According to transition-state theory on rev-vdW-DF2//r²SCAN+rVV10, the reaction C3H9Si* + H2 → C3H10Si + H* at a full inhibitor layer of chlorotrimethylsilane (bound by SiMe3Cl → SiC3H9* + Cl*; 2.2 per nm²) on bare TiN(100) (1.78 nm² cell, gas at 10 Pa) (remark: r2SCAN+rVV10 missed its lab check on layers' densities and losses) has a decadic logarithm of the reverse reaction rate constant, k in s⁻¹, at 250 °C of 5.1, an Ea for desorption of the gaseous product (Arrhenius, 250 °C) of 0.69 eV, a log10 of the desorption rate constant of the gaseous product in s⁻¹ at 250 °C of 10.4 and a log10 of the probability of reaction per gas-surface collision at 250 °C of -9.3. At the transition-state theory on rev-vdW-DF2//r²SCAN+rVV10 level, the reaction Hf(MeCp)2Me(OMe) → C14H19HfO* + H* (by C-H scission; Hf(MeCp)2Me(OMe) = methoxo(methyl)bis(methylcyclopentadienyl)hafnium) on clean W(110) surface (cell footprint 1.13 nm², gas pressure set to 10 Pa) (remark: this method missed its lab check on sticking probabilities; crowded by its periodic images; with estimated vibrations) shows a decadic logarithm of the reverse reaction rate constant, k in s⁻¹, at 250 °C of 4.1 and a log10 of the probability of reaction per gas-surface collision at 250 °C of 0.0.